We ran rev-vdW-DF2 on AgCdCuS2Se2Sn [P1, triclinic] (remark: doubtful: it includes the strain energy of another functional's geometry) and found that its E_mix (ref. AgCuCdSnSe4 and AgCuCdSnS4, both I-4) is 1.233 meV per atom.